DFT results

SiC (P63mc), slip by 1/3[-1100] on (0001), 4H polytype, in the glide set, with 10×10²⁰ free electrons per cm³ by HSE06 on r2SCAN geometries (remark: not checked against measurements) → unstable stacking fault energy γ$_{usf}$ with relaxation only normal to the slip plane 3115 mJ/m², generalised stacking fault energy at complete slip, with relaxation restricted to the normal direction -41.4 mJ/m²
InN (P63mc), slip by 1/3[-12-10] on (10-10), between atomic planes 2.05 Å apart, with 10×10²⁰ free holes per cm³ by PBEsol on r2SCAN geometries (remark: not checked against measurements) → unstable stacking fault energy γ$_{usf}$ with relaxation only normal to the slip plane 1396 mJ/m²
monoclinic gallium oxide (C2/m), [010](100) slip, slip between neighbouring atomic layers 1.82 Å apart, cell setting with b < c < a by r²SCAN (remark: not checked against measurements) → unstable stacking fault energy γ$_{usf}$ with relaxation only normal to the slip plane 1451 mJ/m², fraction of the full slip at which the generalized stacking fault energy peaks, relaxed only along the normal 0.5, peak restoring shear stress from the GSFE curve, normal-only relaxation 20.65 GPa
hexagonal osmium (P6$_3$/mmc), γ-line for a rigid shift of 1/3[2-1-10] on the (0001) plane by PBEsol on r2SCAN geometries (remark: not checked against measurements) → γ$_{us}$ (normal and lateral relaxation) 1349 mJ/m²
cubic zinc sulfide (F-43m), γ-line for a rigid shift of 1/6[11-2] on the (111) plane, glide set, ε$_{xx}$ = ε$_{yy}$ = +2% with z along the slip-plane normal by HSE06 on r2SCAN geometries (remark: not checked against measurements) → unstable stacking fault energy γ$_{usf}$ with relaxation only normal to the slip plane 688 mJ/m², generalised stacking fault energy at complete slip, with relaxation restricted to the normal direction 6.6 mJ/m²
InAs (F-43m), slip by 1/6[11-2] on (111), in the glide set, with 10×10²⁰ free holes per cm³ by PBEsol on r2SCAN geometries (remark: not checked against measurements) → unstable stacking fault energy γ$_{usf}$ with relaxation only normal to the slip plane 846 mJ/m², generalised stacking fault energy at complete slip, with relaxation restricted to the normal direction 29.9 mJ/m²
RuAl (Pm-3m), slip by [001] on (110), under 3% tensile strain along the plane's normal, counting the work against that constant stress by RPBE on r2SCAN geometries (remark: not checked against measurements) → unstable stacking fault energy γ$_{usf}$ with relaxation only normal to the slip plane 730 mJ/m²
CdSe (F-43m), slip by 1/2[1-10] on (111), in the shuffle set by r²SCAN (remark: not checked against measurements) → unstable stacking fault energy γ$_{usf}$ with relaxation only normal to the slip plane 495 mJ/m², fraction of the full slip at which the generalized stacking fault energy peaks, relaxed only along the normal 0.5, peak restoring shear stress from the GSFE curve, normal-only relaxation 3.88 GPa
AlN (P63mc), slip by 1/3[-12-10] on (10-10), between atomic planes 1.79 Å apart, with 10×10²⁰ free electrons per cm³ by r²SCAN (remark: not checked against measurements) → unstable stacking fault energy γ$_{usf}$ with relaxation only normal to the slip plane 2656 mJ/m², fraction of the full slip at which the generalized stacking fault energy peaks, relaxed only along the normal 0.5, peak restoring shear stress from the GSFE curve, normal-only relaxation 27.41 GPa
cubic boron nitride (F-43m), γ-line for a rigid shift of 1/2[1-10] on the (111) plane, shuffle plane, 2% in-plane biaxial tension by PBEsol on r2SCAN geometries (remark: not checked against measurements) → γ$_{us}$ (normal and lateral relaxation) 6627 mJ/m²
cubic indium antimonide (F-43m), γ-line for a rigid shift of 1/6[11-2] on the (111) plane, glide-set plane neighbouring an intrinsic fault, as for twin growth by LDA on r2SCAN geometries (remark: not checked against measurements) → unstable stacking energy measured from the perfect lattice, with relaxation only perpendicular to the slip plane 959 mJ/m², GSFE at full slip relative to the perfect crystal, out-of-plane relaxation only 39.1 mJ/m²
orthorhombic titanium disilicide (Cmcm), [100](010) slip, interplanar spacing 1.58 Å at the slip plane, lattice parameters a < c < b by LDA on r2SCAN geometries (remark: not checked against measurements; the true top may lie between two points) → unstable stacking fault energy γ$_{usf}$ with relaxation only normal to the slip plane 2381 mJ/m²
Al3Sc (Pm-3m), slip by 1/2[1-10] on (111), between atomic planes 2.34 Å apart, under 2% tensile biaxial strain in the plane by LDA on r2SCAN geometries (remark: not checked against measurements) → γ$_{us}$ (normal and lateral relaxation) 710 mJ/m²
hexagonal germanium (P6$_3$/mmc), γ-line for a rigid shift of 1/3[1-100] on the (0001) plane, glide set by r²SCAN (remark: not checked against measurements) → unstable stacking fault energy γ$_{usf}$ with relaxation only normal to the slip plane 1632 mJ/m², fraction of the full slip at which the generalized stacking fault energy peaks, relaxed only along the normal 0.5, peak restoring shear stress from the GSFE curve, normal-only relaxation 23.45 GPa, generalised stacking fault energy at complete slip, with relaxation restricted to the normal direction -55.2 mJ/m²
cubic boron phosphide (F-43m), γ-line for a rigid shift of 1/2[1-10] on the (111) plane, glide set by LDA on r2SCAN geometries (remark: not checked against measurements) → γ$_{us}$ (normal and lateral relaxation) 2837 mJ/m²